[r²SCAN+rVV10] tetragonal Ag2 Au1 Cu1 I4 [I-4]: heat of formation = -0.12 eV per atom
[r2SCAN] orthorhombic Al2 C1 N2 Si1 [Imm2]: heat of formation = -1.10 eV per atom
[r2SCAN] KNaTeS2 [Cmc21]: heat of formation = -0.88 eV per atom
[r2SCAN] tetragonal Hg1 Pd3 [I4/mmm]: heat of formation = -0.17 eV per atom
[r2SCAN] rhombohedral Ba2 N1 [R-3m]: heat of formation = -0.59 eV per atom
[r2SCAN] AlReO4 [C2/m]: heat of formation = -2.38 eV per atom
[r2SCAN] NbFeB [P-62m]: heat of formation = -0.51 eV per atom
[r2SCAN] hexagonal As1 Ca1 H2 Ni1 [P-6m2]: heat of formation = -0.55 eV per atom